Simulation summary

HSE06 gives the Ca$_{2}$AsH(100) surface (space group P4/nmm) (slab thickness = 8.7 Å) a theoretical min. direct gap of 2.104 eV.
HSE06 predicts that the YMnSiN(100) surface (space group P4/nmm) (slab thickness = 7.2 Å) has a magnetic moment per atom of 0.6 μB per atom.
r²SCAN predicts that the point defect In$_{Pd}$ in SrPdAgGe$_{2}$ (space group I$\bar{4}$m2) (1 in every 5 substituted) has a mean density of states in a window of roughly ±0.4 eV centred on E$_{F}$ of 0.378 states/eV per atom.
rev-vdW-DF2 gives SiSb2Te4 (space group R-3m) a heat of formation of 0.0 eV atom⁻¹.
r²SCAN predicts that the point defect As$_{N}$ (next to 4 Ta) in ZrTa$_{2}$N$_{4}$ (space group Cmcm) (with 6.25% arsenic) has an a-axis length of 3.116 Å, a unit cell dimension b of 10.42 Å, a c-axis length of 10.09 Å, a mean dopant–neighbour distance over the 4 closest atoms of 2.461 Å and a ΔV/V (per-atom volumes) of 4.594 %.
PET-OMat-S (machine-learned potential) gives the (001) surface of MgTbNi (space group Cmcm) (9.9 Å film) a surface energy per unit area of 1.0 J m-2.
PBEsol gives Ba$_{2}$Sr$_{4}$Te$_{5}$S (space group P$\bar{1}$) a bulk modulus of 36 GPa.
SOGGA predicts that the point defect As$_{S}$ in ordered WS$_{0.5}$Se$_{0.5}$Te (space group P3m1) (1 in every 4 substituted) (remark: doubtful: it includes the strain energy of another functional's geometry) has a substitution energy E$_{sub}$ of 1.5 eV.
r2SCAN+D4 predicts that a 2D sheet of USb$_{2}$O$_{6}$ (space group C2/m) (1L) has an electron affinity of 4.2 eV.
r2SCAN+rVV10 predicts that a 2D sheet of La$_{2}$SeF$_{2}$Cl$_{2}$ (space group R$\bar{3}$m) (1L) has an electron affinity of 3.9 eV.
r²SCAN gives the point defect V$_{S}^{0}$ (next to 1 Hg and 3 Zn) in ordered Mg$_{0.5}$Hg$_{0.25}$Zn$_{0.25}$S (space group P3m1) (32 atoms per supercell) an average outward breathing displacement of the defect's nearest neighbours of -0.154 Å and a maximum host-atom displacement of 1.644 Å.
HSE06 gives the Pd$_{2}$Te$_{3}$(11$\bar{2}$0) surface (space group R$\bar{3}$) (slab thickness = 10.6 Å) a mean density of states in a window of roughly ±0.2 eV centred on E$_{F}$ of 0.354 states/eV per atom.